First-principles data

At the r2SCAN level, Mg2CuBaSe4 [Cmcm] shows a Ba-site V_zz of -2.03 ×10²¹ V/m², an electric field gradient asymmetry η at the barium nucleus of 0.17, a Ba NQCC (absolute value) of 11.6 MHz, a maximum barium nuclear quadrupole resonance (NQR) frequency of 5.83 MHz, a Cu-site V_zz of 2.71 ×10²¹ V/m² and an electric field gradient asymmetry η at the copper nucleus of 0.92.
At the r2SCAN level, Al2Pd8Te [C2/m] shows an Al-site V_zz of 0.62 ×10²¹ V/m², an electric field gradient asymmetry η at the aluminum nucleus of 0.21, an Al NQCC (absolute value) of 2.20 MHz, a maximum aluminum nuclear quadrupole resonance (NQR) frequency of 0.654 MHz, a Te-site V_zz of 6.01 ×10²¹ V/m² and an electric field gradient asymmetry η at the tellurium nucleus of 0.65.
At the r²SCAN+rVV10 level, RbAgMnTe2 [Cmme] shows a Mn-site V_zz of 2.45 ×10²¹ V/m², an electric field gradient asymmetry η at the manganese nucleus of 0.26, a Mn NQCC (absolute value) of 19.6 MHz, a maximum manganese nuclear quadrupole resonance (NQR) frequency of 5.79 MHz, a Te-site V_zz of -9.34 ×10²¹ V/m² and an electric field gradient asymmetry η at the tellurium nucleus of 0.58.
At the r2SCAN level, CeMnAsO [P4/nmm] shows a Mn-site V_zz of 1.90 ×10²¹ V/m², an electric field gradient asymmetry η at the manganese nucleus of 0.34, a Mn NQCC (absolute value) of 15.1 MHz, a maximum manganese nuclear quadrupole resonance (NQR) frequency of 4.44 MHz, an As-site V_zz of -2.90 ×10²¹ V/m² and an electric field gradient asymmetry η at the arsenic nucleus of 0.14.
At the r²SCAN+rVV10 level, WO2IBr [Cc] shows a Br-site V_zz of 28.1 ×10²¹ V/m², an electric field gradient asymmetry η at the bromine nucleus of 0.01, a Br NQCC (absolute value) of 210 MHz and a maximum bromine nuclear quadrupole resonance (NQR) frequency of 105 MHz.
At the r²SCAN+rVV10 level, Fr2SeCl6 [Fm-3m] shows a Fr-site V_zz of 0.00 ×10²¹ V/m², a Se-site V_zz of 0.00 ×10²¹ V/m², a Cl-site V_zz of 21.6 ×10²¹ V/m², an electric field gradient asymmetry η at the chlorine nucleus of 0.00, a Cl NQCC (absolute value) of 42.7 MHz and a maximum chlorine nuclear quadrupole resonance (NQR) frequency of 21.3 MHz.
At the r2SCAN level, FeCr3W2 [R-3m] shows a W-site V_zz of 2.42 ×10²¹ V/m², an electric field gradient asymmetry η at the tungsten nucleus of 0.00, a Cr-site V_zz of 2.07 ×10²¹ V/m², an electric field gradient asymmetry η at the chromium nucleus of 0.64, a Cr NQCC (absolute value) of 7.51 MHz and a maximum chromium nuclear quadrupole resonance (NQR) frequency of 4.00 MHz.
According to r²SCAN+rVV10, Hf4CaSe8 [R-3m] has a Ca-site V_zz of -0.39 ×10²¹ V/m², an electric field gradient asymmetry η at the calcium nucleus of 0.00, a Ca NQCC (absolute value) of 0.386 MHz and a maximum calcium nuclear quadrupole resonance (NQR) frequency of 0.083 MHz.
At the r2SCAN level, AlGa3Ag4Sr2 [P-4m2] shows a Sr-site V_zz of 1.30 ×10²¹ V/m², an electric field gradient asymmetry η at the strontium nucleus of 0.48, a Sr NQCC (absolute value) of 9.60 MHz, a maximum strontium nuclear quadrupole resonance (NQR) frequency of 1.57 MHz, an Al-site V_zz of -1.53 ×10²¹ V/m² and an electric field gradient asymmetry η at the aluminum nucleus of 0.00.
At the r2SCAN level, CaYPt4 [F-43m] shows a Ca-site V_zz of 0.00 ×10²¹ V/m² and an Y-site V_zz of 0.00 ×10²¹ V/m².
At the r2SCAN level, AuRb2BrF8 [Immm] shows a Rb-site V_zz of -2.17 ×10²¹ V/m², an electric field gradient asymmetry η at the rubidium nucleus of 0.15, a Rb NQCC (absolute value) of 6.99 MHz, a maximum rubidium nuclear quadrupole resonance (NQR) frequency of 3.51 MHz, a Br-site V_zz of -159 ×10²¹ V/m² and an electric field gradient asymmetry η at the bromine nucleus of 0.00.
According to r2SCAN, CrMn2Se4 [P-1] has a Mn-site V_zz of 1.80 ×10²¹ V/m², an electric field gradient asymmetry η at the manganese nucleus of 0.48, a Mn NQCC (absolute value) of 14.4 MHz, a maximum manganese nuclear quadrupole resonance (NQR) frequency of 4.14 MHz, a Cr-site V_zz of -0.96 ×10²¹ V/m² and an electric field gradient asymmetry η at the chromium nucleus of 0.86.
According to r2SCAN, CuBa2O2Cl [R-3m] has a Ba-site V_zz of 15.2 ×10²¹ V/m², an electric field gradient asymmetry η at the barium nucleus of 0.00, a Ba NQCC (absolute value) of 86.7 MHz, a maximum barium nuclear quadrupole resonance (NQR) frequency of 43.4 MHz, a Cu-site V_zz of -10.4 ×10²¹ V/m² and an electric field gradient asymmetry η at the copper nucleus of 0.00.
At the r²SCAN+rVV10 level, KTc2O2F9 [P2/c] shows a K-site V_zz of -0.24 ×10²¹ V/m², an electric field gradient asymmetry η at the potassium nucleus of 0.25, a K NQCC (absolute value) of 0.356 MHz, a maximum potassium nuclear quadrupole resonance (NQR) frequency of 0.180 MHz, a Tc-site V_zz of 19.2 ×10²¹ V/m² and an electric field gradient asymmetry η at the technetium nucleus of 0.06.
At the r2SCAN level, W4VTi [C2/m] shows a Ti-site V_zz of 0.52 ×10²¹ V/m², an electric field gradient asymmetry η at the titanium nucleus of 0.86, a Ti NQCC (absolute value) of 3.13 MHz, a maximum titanium nuclear quadrupole resonance (NQR) frequency of 0.618 MHz, a V-site V_zz of 1.51 ×10²¹ V/m² and an electric field gradient asymmetry η at the vanadium nucleus of 0.17.
According to r2SCAN, SnInHf4C2 [P-6m2] has an In-site V_zz of -25.4 ×10²¹ V/m², an electric field gradient asymmetry η at the indium nucleus of 0.00, an In NQCC (absolute value) of 474 MHz, a maximum indium nuclear quadrupole resonance (NQR) frequency of 79.0 MHz, a Sn-site V_zz of -29.3 ×10²¹ V/m² and an electric field gradient asymmetry η at the tin nucleus of 0.00.
At the r2SCAN level, FeHfAs [Pnma] shows a Hf-site V_zz of -5.85 ×10²¹ V/m², an electric field gradient asymmetry η at the hafnium nucleus of 0.36, a Hf NQCC (absolute value) of 476 MHz, a maximum hafnium nuclear quadrupole resonance (NQR) frequency of 101 MHz, a Fe-site V_zz of -1.25 ×10²¹ V/m² and an electric field gradient asymmetry η at the iron nucleus of 0.80.
At the r²SCAN+U level, PdFeKF6 [P312] shows a K-site V_zz of -0.99 ×10²¹ V/m², an electric field gradient asymmetry η at the potassium nucleus of 0.00, a K NQCC (absolute value) of 1.44 MHz, a maximum potassium nuclear quadrupole resonance (NQR) frequency of 0.720 MHz, a Fe-site V_zz of 1.43 ×10²¹ V/m² and an electric field gradient asymmetry η at the iron nucleus of 0.00.
According to r2SCAN, Os2NaK3O9 [P63/mmc] has a Na-site V_zz of -0.08 ×10²¹ V/m², an electric field gradient asymmetry η at the sodium nucleus of 0.86, a Na NQCC (absolute value) of 0.199 MHz and a maximum sodium nuclear quadrupole resonance (NQR) frequency of 0.111 MHz.
At the r2SCAN level, GaPt2Ge [P21/m] shows a Ga-site V_zz of -4.26 ×10²¹ V/m², an electric field gradient asymmetry η at the gallium nucleus of 0.83, a Ga NQCC (absolute value) of 17.6 MHz, a maximum gallium nuclear quadrupole resonance (NQR) frequency of 9.77 MHz, a Ge-site V_zz of -7.48 ×10²¹ V/m² and an electric field gradient asymmetry η at the germanium nucleus of 0.76.
According to r²SCAN+rVV10, Ca2PbSnTe4 [P4/mmm] has a Ca-site V_zz of 0.049 ×10²¹ V/m², an electric field gradient asymmetry η at the calcium nucleus of 0.00, a Ca NQCC (absolute value) of 0.048 MHz, a maximum calcium nuclear quadrupole resonance (NQR) frequency of 0.010 MHz, a Pb-site V_zz of 2.38 ×10²¹ V/m² and an electric field gradient asymmetry η at the lead nucleus of 0.00.
At the r²SCAN+rVV10 level, SnBi2K2S6 [C2/m] shows a K-site V_zz of -1.70 ×10²¹ V/m², an electric field gradient asymmetry η at the potassium nucleus of 0.41, a K NQCC (absolute value) of 2.48 MHz, a maximum potassium nuclear quadrupole resonance (NQR) frequency of 1.27 MHz, a Bi-site V_zz of 4.98 ×10²¹ V/m² and an electric field gradient asymmetry η at the bismuth nucleus of 0.64.
According to r²SCAN+rVV10, Cs2FeTiS4 [Fddd] has a Cs-site V_zz of 4.04 ×10²¹ V/m², an electric field gradient asymmetry η at the cesium nucleus of 0.97, a Cs NQCC (absolute value) of 0.335 MHz, a maximum cesium nuclear quadrupole resonance (NQR) frequency of 0.064 MHz, a Fe-site V_zz of -15.6 ×10²¹ V/m² and an electric field gradient asymmetry η at the iron nucleus of 0.16.
At the r2SCAN level, post-perovskite calcium iridate shows a Ca-site V_zz of 0.86 ×10²¹ V/m², an electric field gradient asymmetry η at the calcium nucleus of 0.01, a Ca NQCC (absolute value) of 0.851 MHz and a maximum calcium nuclear quadrupole resonance (NQR) frequency of 0.182 MHz.